Simulation summary

According to optB86b-vdW on r2SCAN geometries, dissolved Y in TaN (P-6m2) (rich limits set by the pure elements or spontaneous vacancies, ignoring other compounds) (remark: the same calculation in r2SCAN missed its lab check) has an equilibrium activation energy of diffusion by Ta vacancies, from its most stable site (Ta-rich) of 6.63 eV and an equilibrium activation energy of diffusion by Ta vacancies, from its most stable site (N-rich) of 3.96 eV.